DFT results

Compound	Symmetry	experiment	Functional	Remark	Result
Sc₃AlO₆	R3̄, #148	-	HSE06 hybrid DFT	-	highest vibration at Γ, without the longitudinal shift, in HSE06 713 cm⁻¹; strength of the strongest infrared line in HSE06 2169 km/mol per formula unit; strength per volume of all the infrared lines in HSE06 87.76 km/mol per Å³; share of the strongest infrared line in the strength of all, in HSE06 23 %; frequency of the strongest infrared line in HSE06 402 cm⁻¹
Hf₄S	P2/c, #13	-	r2SCAN meta-GGA	-	volume 21 Å³/atom
Ti₃Ni₁₃	P6̄m2, #187	-	r2SCAN meta-GGA	-	net moment 0.2 μB/atom
Cd₃TeSe₂	Fdd2, #43	-	Boltzmann equation in r2SCAN+rVV10	-	share of the lattice thermal conductivity that is tunnelling between modes at 300 K by the Boltzmann equation in r2SCAN 9.82 %; ratio of the best direction's lattice thermal conductivity to the worst's at 300 K by the Boltzmann equation in r2SCAN 1.14; lattice thermal conductivity in its worst direction at 300 K by the Boltzmann equation in r2SCAN 2.54 W/(m K); mean width of the phonons, as a share of their frequency, at 300 K by the Boltzmann equation in r2SCAN 3.20 %; mean lattice thermal conductivity in r2SCAN with dispersion forces at 300 K 2.69 W/(m K)
double perovskite Sr₂LaBiO₆	-	-	r2SCAN meta-GGA	-	lattice thermal conductivity along a at 300 K by the Boltzmann equation in r2SCAN 1.92 W/(m K); lattice thermal conductivity along b at 300 K by the Boltzmann equation in r2SCAN 1.92 W/(m K); lattice thermal conductivity along c at 300 K by the Boltzmann equation in r2SCAN 1.89 W/(m K); free path beyond which half of the heat is carried at 300 K by the Boltzmann equation in r2SCAN 21.2 nm; mean lattice thermal conductivity with one isotope of each element at 300 K by the Boltzmann equation in r2SCAN 1.97 W/(m K); share of the heat-carrying phonons' scattering that is by four-phonon collisions at 300 K by the Boltzmann equation in r2SCAN 17.6 %
GaSiTe	R3̄m, #166	-	HSE06+D3	-	mean lattice thermal conductivity with one isotope of each element at 300 K by the Boltzmann equation in HSE06 25.71 W/(m K)
AlSb	-	-	AMSET without the carriers' screening of phonons (r2SCAN's bands fitted to HSE06's, with spin-orbit coupling)	-	Seebeck coefficient with 10¹⁹ electrons per cm³ at 600 K by AMSET -417 μV/K; rate at which polar phonons scatter electrons in the pure crystal at 600 K 22.6 per ps
GdGaO3	Pnma	-	r2SCAN meta-GGA	-	energy of formation -2.9 eV/atom
ordered Cd₀.₇₅Zn₀.₂₅S	P4̄3m, #215	-	r2SCAN meta-GGA	-	lattice thermal conductivity along a at 300 K by the Boltzmann equation in r2SCAN 10.66 W/(m K); lattice thermal conductivity along b at 300 K by the Boltzmann equation in r2SCAN 10.66 W/(m K); lattice thermal conductivity along c at 300 K by the Boltzmann equation in r2SCAN 10.66 W/(m K); free path beyond which half of the heat is carried at 300 K by the Boltzmann equation in r2SCAN 138.9 nm; mean lattice thermal conductivity with one isotope of each element at 300 K by the Boltzmann equation in r2SCAN 11.17 W/(m K); share of the heat-carrying phonons' scattering that is by four-phonon collisions at 300 K by the Boltzmann equation in r2SCAN 27.7 %
ZnAl₂GeN₄	Pmn2₁, #31	-	r2SCAN+D4	-	volume 11 Å³/atom
Sc₂TiO₅	Amm2, #38	-	r2SCAN meta-GGA	-	static permittivity 19
SrAlSi	P6̄m2, #187	-	DFT (PBEsol)	-	volume 24 Å³/atom
LaIn₃	Pm3̄m, #221	superconducting temperature 0.71 K (L1_2)	anisotropic Eliashberg theory in r2SCAN	-	superconducting temperature by anisotropic Eliashberg theory in r2SCAN 1.5 K
Ba₁₂In₃O₄	Im3̄, #204	-	r2SCAN+rVV10	-	density 5.19 g/cm³; energy above competing phases 20 meV/atom; cohesive energy 3.84 eV/atom; states at Fermi level 0.55 per eV per atom
LaAgOTe	P4/nmm, #129	-	HSE06 hybrid DFT	-	theoretical band gap 2.4 eV
NiMnO₂F₂	Cmmm, #65	-	r2SCAN+U	the magnetic order is undecided	net moment 0.8 μB/atom